Simulation summary

With r2SCAN, we obtain for Sr3Au2Al9 in Immm an average Bader charge of Sr of 1.28 e, an average Bader charge of Au of -2.49 e and an average Bader charge of Al of 0.13 e.
With r2SCAN, we obtain for LaYGaGe in Amm2 a rigidity modulus of 45.6 GPa, a tensile modulus of 112 GPa, a Poisson's ratio ν of 0.22, a D_calc of 6.03 g/cc, a bulk modulus under hydrostatic loading of 67.5 GPa and a universal anisotropy index A^U of 0.29.